Simulation summary

At the DFT (r2SCAN) level, BaFe$_2$Se$_4$(100) (space group No. 87) (t$_{film}$ = 11.5 Å) shows a magnetization M of 0.86 μ_B/atom. At the rev-vdW-DF2 level, MoVPt$_2$Se$_8$ (space group No. 3) shows a magnetization M of 0.05 μ_B/atom. According to HSEsol, Co$_2$PtNi$_8$ (space group No. 12) has a magnetization M of 0.97 μ_B/atom. Experiment gives Fe3Al (Fm-3m) a saturation moment per atom of 1.3 μB. According to DFT (PBEsol), Fe$_3$Al (space group No. 71) has a magnetization M of 1.44 μ_B/atom. At the DFT-LDA level, CoNiCu$_4$(010) (space group No. 8) (t$_{film}$ = 3.7 Å) shows a magnetization M of 0.36 μ_B/atom. At the MS-B86bl level, Ba$_3$Fe$_2$O$_8$ (space group No. 166) shows a magnetization M of 0.46 μ_B/atom. According to DFT (PBEsol), the (100) surface of FePtPdNi (space group I-4m2) (3.8 Å film) has a magnetization M of 1.19 μ_B/atom. According to DFT (PBEsol), Mn$_2$Ni$_4$Zn$_3$ (space group No. 12) has a magnetization M of 0.84 μ_B/atom. According to MS1, a (001) film of IrNiO4 (about 10 Å thick (on the ordered crystal's own axes)) has a magnetization M of 0.14 μ_B/atom. According to HSE03, rutile VO2 (space group P42/mnm) has a magnetization M of 0.33 μ_B/atom. According to DFT-LDA, FeCo$_4$Ni$_8$(100) (space group No. 12) (t$_{film}$ = 11.6 Å) has a magnetization M of 1.12 μ_B/atom. At the DFT (PBEsol) level, the (110) surface of FePt4Zn (space group P4/mmm) (5.8 Å film) shows a magnetization M of 0.64 μ_B/atom.